DFT results

LDA gives sphalerite-structure AlN:Nd (16.7 at.% of cations) (fully relaxed Al₄₀Nd₈N₄₈ supercell, one special quasi-random structure) (remark: not checked against measurements) an energy relative to the wurtzite phase of 62.9 meV per formula unit. LDA gives sphalerite-structure AlN:In (25 at.% of cations) (fully relaxed Al₃₆In₁₂N₄₈ supercell, one special quasi-random structure) (remark: not checked against measurements) an energy relative to the wurtzite phase of -62.1 meV per formula unit. r²SCAN gives rs-AlN with 16.7 cation% Cr (fully relaxed Al₄₀Cr₈N₄₈ supercell, one special quasi-random structure) (remark: the same calculation in r2SCAN+rVV10 missed its lab check; an electronic state is unsure) an energy relative to the wurtzite phase of 74.0 meV per formula unit. r2SCAN+rVV10 gives sphalerite-structure Al₀.₆₇Sc₀.₃₃N:In (12.5 at.% of cations) (fully relaxed Al₂₆Sc₁₆In₆N₄₈ supercell, one special quasi-random structure) (remark: not checked against measurements) an energy relative to the wurtzite phase of 94.7 meV per formula unit. r²SCAN predicts that layered hexagonal (held flat) AlN with Cr on 25% of the cation sites (stress-free, one quasi-random Al36Cr12N48 cell) (remark: not checked against measurements; a structure has almost no gap, so the k-mesh may be too coarse; an electronic state is unsure) has an energy relative to the wurtzite phase of 60.8 meV per formula unit. r²SCAN predicts that layered hexagonal (held flat) Ga0.75Sc0.25N with La on 16.7% of the cation sites (stress-free, one quasi-random Ga28Sc12La8N48 cell) (remark: not checked against measurements) has an energy relative to the wurtzite phase of 221.3 meV per formula unit. GGA-PBEsol predicts that zinc blende AlN with Sc on 12.5% of the cation sites (stress-free, one quasi-random Al42Sc6N48 cell) (remark: not checked against measurements) has an energy relative to the wurtzite phase of 63.0 meV per formula unit. GGA-PBEsol predicts that rock salt GaN with Zn on 16.7% of the cation sites and Si on 16.7% of the cation sites (stress-free, one quasi-random Ga32Zn8Si8N48 cell) (remark: the same calculation in r2SCAN+rVV10 missed its lab check) has an energy relative to the wurtzite phase of 766.2 meV per formula unit. r²SCAN predicts that layered hexagonal (held flat) GaN with Zn on 8.33% of the cation sites and Hf on 8.33% of the cation sites (stress-free, one quasi-random Ga40Zn4Hf4N48 cell) (remark: not checked against measurements) has an energy relative to the wurtzite phase of 369.9 meV per formula unit. LDA gives nitrogen-deficient layered hexagonal Al₀.₆₇Sc₀.₃₃N (no buckling allowed) with Zn at a cation fraction of 18.8% compensated by vacancies at 6.25% of the nitrogen positions (fully relaxed Al₂₃Sc₁₆Zn₉N₄₅ supercell, one special quasi-random structure) (remark: not checked against measurements) an energy relative to the wurtzite phase of -6.7 meV per formula unit. LDA gives h-BN-like GaN with 16.7% B substitution on the cation sublattice, layers constrained to be planar (fully relaxed Ga₄₀B₈N₄₈ supercell, one special quasi-random structure) (remark: not checked against measurements) an energy relative to the wurtzite phase of 415.5 meV per formula unit. LDA predicts that (Sr, Zr) co-doped layered hexagonal GaN with 8.33% Sr and 8.33% Zr on the cation sites, layers held flat (fully relaxed Ga₄₀Sr₄Zr₄N₄₈ supercell, one special quasi-random structure) (remark: not checked against measurements) has an energy relative to the wurtzite phase of 366.3 meV per formula unit. r²SCAN gives rock-salt ZnO co-doped with 25 at.% Na and 25 at.% Ga (cation basis) (fully relaxed Zn₂₄Na₁₂Ga₁₂O₄₈ supercell, one special quasi-random structure) (remark: the same calculation in r2SCAN+rVV10 missed its lab check) an energy relative to the wurtzite phase of -5.3 meV per formula unit. HSE06 on r2SCAN+rVV10 geometries predicts that rock-salt AlN co-doped with 4.17 at.% Zn and 2.08 at.% Ta (cation basis) (fully relaxed Al₄₅Zn₂TaN₄₈ supercell, one special quasi-random structure) (remark: the same calculation in r2SCAN+rVV10 missed its lab check) has an energy relative to the wurtzite phase of 301.5 meV per formula unit. r²SCAN gives layered hexagonal (held flat) AlN with Li on 4.17% of the cation sites and Ti on 8.33% of the cation sites (stress-free, one quasi-random Al42Ti4Li2N48 cell) (remark: not checked against measurements) an energy relative to the wurtzite phase of 148.1 meV per formula unit. HSE06 on r2SCAN+rVV10 geometries gives sphalerite-structure Ga₀.₇₅Sc₀.₂₅N:B (4.17 at.% of cations) (fully relaxed Ga₃₄Sc₁₂B₂N₄₈ supercell, one special quasi-random structure) (remark: not checked against measurements) an energy relative to the wurtzite phase of 48.7 meV per formula unit.